compound	symmetry	system	method	remark	result
Cu4ZnAl	C2/m, #12	-	DFT (PBEsol)	-	mean atomic volume 12 Å^3/atom
TiCu2Ga5	I4/mmm, #139	-	optB88-vdW	-	density of electronic states g(E) within roughly 0.2 eV on either side of the Fermi level 0.330 states/eV per atom
YScSi	I4/mmm	-	r2SCAN meta-GGA	-	formation energy -0.7 eV per atom
Ba2Mg2As2O	I4/mmm, #139	-	MACE-MPA-0 (machine-learned potential)	-	min. optical phonon freq. at Γ (imag. as negative) 62.19 cm⁻¹
Co5In2Ni	R3m, #160	-	PET-OMat-S (machine-learned potential)	without LO-TO splitting	maximum zone-center phonon frequency (no LO-TO splitting) 265 cm⁻¹
AlBNAs	P3m1, #156	in the AlBNP lattice	DFT (PBEsol)	-	computed bandgap 0.0 eV
ordered Mg0.4Hg0.6Te	I-4m2, #119	-	DFT (PBEsol)	-	Hill shear modulus 12.80 GPa; VRH Young's modulus 34.63 GPa; c11 62.29 GPa; c12 23.52 GPa; c13 33.74 GPa
Mg2Zn4Se5Te	Cm	-	DFT (PBEsol)	-	electron band mass 0.12 m₀